HSE06 gives FeMnP4O12 (C2/c) a computed minimum direct band gap of 4.44 eV. r2SCAN+rVV10 predicts that C2H10CdCl4N2 (P21/c) has a C11 of 38.6 GPa, a C12 of 26.5 GPa, a C13 of 22.8 GPa, a C22 of 40.0 GPa, a C23 of 23.0 GPa and a C33 of 39.5 GPa. r2SCAN predicts that Sn2Ni2TiSc (R3m) (remark: metallic, and in good metals electrons carry most of the heat) has a bulk-to-shear modulus ratio of 2.06, a longitudinal sound velocity of 5.34 km/s, a vt of 2.90 km/s, a mean acoustic wave velocity of 3.23 km/s, a Debye temperature (ΘD) of 366 K and a theoretical minimum κL of 0.90 W/mK. r2SCAN+rVV10 shifted to the HSE06 gap gives C7H5N (Pc) a refractive index n at 21° from [100] (λ = 589 nm) of 1.59, a refractive index at 589 nm for light polarized along b of 1.99 and an index of refraction at 589 nm for light polarized 26° from the c-axis of 2.07.